Computed values

KTP-type KSnO(PO4), Sn_K, site 4a at 0.13 0.78 0.26 / r2SCAN with HSE06 band edges (remark: further charges may be stable) / no. of unpaired electrons for defect charge +3: 0.00 / no. of unpaired electrons for defect charge +2: 1 / no. of unpaired electrons for defect charge +1: 0.00
Sr4AlNbO8 (P21/c), V_Sr, site 4e at 0.36 0.72 0.79 / r2SCAN with HSE06 band edges (remark: further charges may be stable) / no. of unpaired electrons for defect charge +2: 0.00 / no. of unpaired electrons for defect charge -1: 1 / no. of unpaired electrons for defect charge -2: 0.00